Simulation summary

With DFT-r2SCAN, we obtain for rhombohedral YLa3Se6 (space group No. 148) an energy of formation of -2.3 eV per atom.
Calculations on tetragonal Al8Mn4Dy (space group No. 139) with DFT-r2SCAN yield an energy of formation of -0.4 eV per atom.